Simulation summary

DD-RSH-CAM run on BeGeN2 (I-42d, no. 122), Be_Ge finished: charge-state transition level (−/2−) referenced to the VBM = 2.01 eV, charge-state transition level (−/2−) under the CBM = 3.12 eV
HSE06 run on orthorhombic barium metatitanate, Ba_i (remark: By its imaginary polar vibration the perfect crystal would distort at 0 K, and these numbers are for the undistorted form) finished: charge-state transition level (2+/+) referenced to the VBM = 3.37 eV, charge-state transition level (2+/+) under the CBM = 0.54 eV
HSE06 run on scandium orthovanadate (Cmcm, no. 63), Cl_O, 8f site at (0, 0.24, 0.04) finished: charge-state transition level (+/0) referenced to the VBM = 2.90 eV, charge-state transition level (+/0) under the CBM = 1.73 eV
r2SCAN run on alpha-quartz SiO2 (P3221), interstitial Cu (remark: the host may rearrange around Cu_i(-1)) finished: charge-state transition level (+/−) referenced to the VBM = 4.95 eV
HSE06 run on Cu2HgIn2S5 (Cm), In on Cu's site, site 2a at 0 0 0 (remark: further charges may be stable) finished: charge-state transition level (2+/+) referenced to the VBM = 0.72 eV, charge-state transition level (2+/+) under the CBM = 0.02 eV, charge-state transition level (+/0) referenced to the VBM = 0.74 eV, charge-state transition level (+/0) under the CBM = 0.00 eV
DD-RSH-CAM run on La2YRhO6 (P21/c, no. 14), Rh_Y finished: charge-state transition level (0/−) referenced to the VBM = 2.64 eV, charge-state transition level (0/−) under the CBM = 2.30 eV, charge-state transition level (−/2−) referenced to the VBM = 3.07 eV, charge-state transition level (−/2−) under the CBM = 1.88 eV
HSE06 run on β-tin(II) tetraborate, O_i finished: charge-state transition level (+/0) referenced to the VBM = 0.26 eV, charge-state transition level (+/0) under the CBM = 4.54 eV, charge-state transition level (0/2−) referenced to the VBM = 2.56 eV, charge-state transition level (0/2−) under the CBM = 2.23 eV
r2SCAN with HSE06 band edges run on Sc2Se3 (C2/m), F on Se's site, site 4i at 0.26 0 0.75 finished: charge-state transition level (+/0) referenced to the VBM = 1.39 eV, charge-state transition level (+/0) under the CBM = 0.01 eV